Calculated properties

We ran SOGGA on ZnPt5Mn2 in Pbam and found that its calculated energy band gap is 0.00 eV.